Simulation summary

| crystal | space group | case | method | remark | result | expt. |
|---|---|---|---|---|---|---|
| AgNbF6 | P4_2/mcm | - | DFT (PBEsol) | - | atomic volume 15 Å³ per atom | - |
| Hf2N2Po | Immm | - | hybrid DFT (HSE06) | - | atomic volume 20 Å³ per atom | - |
| Ba3Sr9Bi4Br12 | C2 | (10-1) surface | DFT (r2SCAN) | perhaps lowered by a distortion | surface energy 0.5 J/m² | - |
| (0001)-oriented Ti3Ga2N2 surface | P-3m1 | - | DFT (r2SCAN) | - | vacuum work function 4.3 eV | - |
| CaCuMg14O16 | Pmmm | - | r2SCAN+U+rVV10 | - | calculated energy band gap 1.8 eV | - |
| Ba4Cu3O7 | I-43m | - | r2SCAN+U | - | maximum local magnetic moment 0.51 μ_B; spontaneous magnetization 0.00 T; energy change from FM to the most stable non-FM ordering -126.2 meV per magnetic atom | - |
| ruarsite (RuAsS) | P2_1/c | - | hybrid DFT (HSE06) | - | calculated direct gap Eg^dir 2.02 eV; volumetric mass density 7.24 g/cc; energy above the lowest-energy combination of other phases 12 meV atom⁻¹ | density 7.08 g/cm³ (arsenopyrite type, 298 K, X-ray density) |
| IrGe4 | P3_121 | - | DFT (r2SCAN) | - | volumetric mass density 9.11 g/cc; energy above the lowest-energy combination of other phases 36 meV atom⁻¹; crystal binding energy relative to isolated atoms 4.64 eV per atom; electronic DOS g(EF) 0.23 per eV per atom | - |
| Ni2SiO4 olivine | - | - | r2SCAN+U | - | B0 162 GPa | bulk modulus 165 GPa (olivine, single crystal, 298 K, adiabatic) |
| (010)-oriented SmAlO3 surface | Pnma | - | DFT (r2SCAN) | - | surface energy 1.7 J/m² | - |
| (13-44)-oriented Cu6Mg3As4S12 surface | R3 | - | DFT (r2SCAN) | may be polar | surface energy 0.4 J/m² | - |
| Sr2Ca(SO4)F4 | Pmma | - | hybrid DFT (HSE06) | - | calculated energy band gap 7.0 eV | - |
| LiAg3Ta4O12 | R3c | neutral O vacancy, O-rich | DFT (r2SCAN) | - | defect formation energy 4.9 eV | - |
| RbScI3 | P6_3/mmc | - | r2SCAN+rVV10 | - | atomic volume 39 Å³ per atom | - |
| GaAlN2 | Pna2_1 | - | r2SCAN+rVV10 | - | formation enthalpy -1.2 eV per atom | - |
| Ir3Si | P4/mbm | no spin | DFT (r2SCAN) | - | formation enthalpy -0.4 eV per atom | Ir3Si (I4/mcm): formation enthalpy -36.7 kcal/mol (298 K) |
| (101)-oriented CuAl3PN5 surface | P2_1 | - | DFT (r2SCAN) | - | surface energy 2.1 J/m² | - |
| Zn3IO6 | R3 | - | evGW0 from r2SCAN | - | smallest direct gap from eigenvalue self-consistent GW0 3.75 eV | - |
| Na2Ba2O3 | R-3m | - | r2SCAN+rVV10 | - | formation enthalpy -2.2 eV per atom | - |
| Ni6IrCu | P-6m2 | (30-31) surface | DFT (r2SCAN) | - | surface energy 2.2 J/m² | - |
| (111)-oriented Hf3Ge surface | P4_2/n | - | DFT (r2SCAN) | - | surface energy 2.0 J/m² | - |
| (10-10)-oriented Ac2SbP surface | P6_3/mmc | - | r2SCAN+rVV10 | - | IP 3.9 eV | - |
| AgMnTeO6 | C2 | (001) surface, on: cation | r2SCAN+U | - | adsorption energy of H2O at a cation site -0.91 eV; adsorption energy of NH3 at a cation site -1.22 eV; adsorption energy difference (H2O minus NH3) at a metal or metalloid cation site 0.31 eV | - |
| Ba4CaLaFe6O16 | P4/mmm | - | r2SCAN+U | - | formation enthalpy -2.4 eV per atom | - |